{"formula": "CaCdI4", "sg": "No. 12", "xc": "r²SCAN shifted to the HSE06 gap+SOC", "589 nm index of refraction with vibration direction approximately normal to (100)": 2.16, "refractive index n for 589 nm light polarised at 5° to the c axis": 2.20, "refractive index for 589 nm light polarised parallel to the b-axis": 2.20}
{"formula": "K2Li2PuO4", "sg": "C2/m", "xc": "r²SCAN shifted to the HSE06 gap", "refractive index n for 589 nm light polarised at 9° to the c axis": 1.74, "589 nm index of refraction with vibration direction approximately normal to (100)": 1.84, "n (λ = 589 nm, E at 3° to b)": 1.86}
{"formula": "TlSbO3", "sg": "No. 163", "xc": "r²SCAN+rVV10 shifted to the HSE06 gap", "ordinary refractive index at 589 nm": 2.17, "refractive index at 589 nm for light polarized along c": 2.13}
{"formula": "KBaNpO4", "sg": "No. 107", "xc": "r²SCAN shifted to the HSE06 gap", "ordinary refractive index at 589 nm": 1.90, "refractive index at 589 nm for light polarized along c": 1.97}
{"formula": "KRhH2F8", "sg": "P-1", "xc": "r²SCAN+rVV10 shifted to the HSE06 gap", "refractive index n for 589 nm light polarised at 48° to the c axis": 1.63, "refractive index n for 589 nm light polarised at 43° to the c axis": 1.67, "refractive index at 589 nm in a direction 32° from the a axis": 1.81}
{"formula": "Pm(CN2)Cl", "sg": "No. 11", "xc": "r²SCAN shifted to the HSE06 gap", "index of refraction at 589 nm almost perpendicular to the ab-plane": 1.97, "refractive index for 589 nm light polarised parallel to the b-axis": 1.98, "refractive index at 589 nm in a direction 10° from the a axis": 2.46}
{"formula": "Se2S", "sg": "No. 5", "xc": "r²SCAN+rVV10 shifted to the HSE06 gap", "refractive index for 589 nm light polarised parallel to the b-axis": 2.91, "589 nm index of refraction with vibration direction approximately normal to (100)": 3.17, "refractive index n for 589 nm light polarised at 8° to the c axis": 3.74}
{"formula": "Cs3AgTe2O8", "sg": "No. 164", "xc": "r²SCAN shifted to the HSE06 gap", "ordinary refractive index at 589 nm": 1.83, "refractive index at 589 nm for light polarized along c": 1.85}
{"formula": "Li2ReF6", "sg": "P42/mnm", "xc": "r²SCAN shifted to the HSE06 gap", "ordinary refractive index at 589 nm": 1.55, "refractive index at 589 nm for light polarized along c": 1.58}
{"formula": "KAg2AsCl6", "sg": "No. 146", "xc": "r²SCAN+rVV10 shifted to the HSE06 gap", "ordinary refractive index at 589 nm": 2.07, "refractive index at 589 nm for light polarized along c": 2.03}
{"formula": "Tl3BiPa2O9", "sg": "No. 164", "xc": "r²SCAN shifted to the HSE06 gap", "ordinary refractive index at 589 nm": 2.72, "refractive index at 589 nm for light polarized along c": 2.68}
{"formula": "C20H20Cl2MnN4O2", "sg": "P-1", "xc": "r²SCAN+rVV10 shifted to the HSE06 gap", "refractive index at 589 nm for light polarized along a": 1.59, "n (λ = 589 nm, E at 44° to b)": 1.88, "refractive index n for 589 nm light polarised at 40° to the c axis": 2.03}
{"formula": "C8H12BrNO3", "sg": "No. 1", "xc": "r²SCAN+rVV10 shifted to the HSE06 gap", "n (λ = 589 nm, E at 37° to b)": 1.59, "refractive index at 589 nm in a direction 46° from the a axis": 1.68, "refractive index n for 589 nm light polarised at 23° to the c axis": 1.78}
{"formula": "NaPdZr2F11", "sg": "No. 12", "xc": "r²SCAN shifted to the HSE06 gap", "refractive index at 589 nm for light polarized along c": 1.50, "refractive index n for 589 nm light polarised nearly perpendicular to (010)": 1.53, "589 nm index of refraction with vibration direction approximately normal to (100)": 1.53}
{"formula": "SrCaAg2F6", "sg": "No. 14", "xc": "r²SCAN shifted to the HSE06 gap", "refractive index along c* at a wavelength of 589 nm": 1.56, "refractive index for 589 nm light polarised parallel to the b-axis": 1.57, "refractive index at 589 nm for light polarized along a": 1.57}
{"formula": "Hg2SiO4", "sg": "No. 70", "xc": "r²SCAN+rVV10 shifted to the HSE06 gap", "refractive index at 589 nm for light polarized along a": 1.98, "refractive index for 589 nm light polarised parallel to the b-axis": 1.96, "refractive index at 589 nm for light polarized along c": 2.16, "expt.": "Hg2SiO4 (phase not stated): refractive index 1.89 (at 589 nm, middle principal value), refractive index 1.95 (at 589 nm, greatest principal value)"}